Task: estimate the Stillinger-Weber (force field) result for Cd2Zn8Se3S5Te2 [C2, no. 5].
Answer: mean atomic volume 23.4 A^3/atom

Task: estimate the HSE06 hybrid DFT result for the ZrSnO4 (001) surface [C2/c, no. 15] (5.7-Å-thick slab).
Answer: surface energy per unit area 1.54 J/m^2

Task: estimate the SevenNet-0+D3(BJ) (machine-learned potential) result for LaH2I [R-3m, no. 166].
Answer: lowest Γ-point phonon frequency excluding acoustic modes (imaginary reported as negative) 27.22 cm⁻¹

Q: What does vdW-DF-cx give for LaCu4In [F-43m] (remark: doubtful: it includes the strain energy of another functional's geometry)?
A: The formation enthalpy is -0.23 eV/atom.

Task: estimate the HSE12s result for the U2W (100) surface [I4/mmm, no. 139] (8.5-Å-thick slab).
Answer: DOS within ~0.2 eV of EF 0.906 states/eV per atom

Task: estimate the mBEEF result for the Y2Al (001) surface [Pnma, no. 62] (9.4-Å-thick slab).
Answer: calculated electronic band gap 0.00 eV

Q: What does rVV10 give for neutral antisite Sn on the S sublattice (Sn_S) (next to 1 Nb and 2 Sn) in SnHfNb2S8 [P2/m, no. 10] (supercell size: 24 atoms, reference: pure elements)?
A: The defect formation energy is 1.14 eV.

Q: What does GGA-PBEsol give for the CsCeS2 (11-20) surface [R-3m, no. 166] (4.2-Å-thick slab)?
A: The magnetic moment per atom is 0.25 μB/atom.

Q: What does PET-OMat-S (machine-learned potential) give for MgPd5Ga2 [Fmmm, no. 69]?
A: The mean atomic volume is 15.3 A^3/atom.

Q: What does HSE06+D3 give for ScSe2 [P-1, no. 2]?
A: The unit cell dimension a is 3.850 Å, the lattice constant b is 6.043 Å, the length of lattice vector c is 7.117 Å, the theoretical density is 4.411 g/cm3, the mean NN distance is 2.553 Å and the average layer-to-layer distance is 5.625 Å.

Task: estimate the DFT-LDA result for a Te-for-Cl substitution (Te_Cl) in Na3InCl6 [R-3, no. 148] (1-in-18 replacement).
Answer: net spin magnetisation per cell 1 μB and largest on-site spin moment 0.802 μB

Task: estimate the r2SCAN+SOC result for the Ca4La (11-20) surface [R-3m, no. 166] (7.6-Å-thick slab).
Answer: work function φ 2.79 eV

Task: estimate the r2SCAN meta-GGA result for the (100) surface of Ba2In [Pnma] (11.7 Å film).
Answer: DOS within ~0.2 eV of EF 0.933 states/eV per atom

Task: estimate the HSE06 hybrid DFT result for Cu2SnSSe2 [Cm, no. 8].
Answer: calculated widest gap in the density of states around EF 0.396 eV and calculated E_LUMO − E_HOMO 0.396 eV

Q: What does HISS give for a (101) slab of cadmium monosulfide (CdS) [P42/mnm, no. 136] (10.7-Å-thick slab)?
A: The calculated minimum direct band gap is 3.030 eV.
In the lab, bulk CdS (P63mc) shows a band gap of 2.4 eV (295 K).

Task: estimate the HSE06 hybrid DFT result for a (001) slab of celestite (strontium sulphate) (6.9-Å-thick slab).
Answer: mean NN distance 1.648 Å, vertical distance between the film's topmost and bottommost nuclei 6.191 Å and shortest nearest-neighbor distance 1.437 Å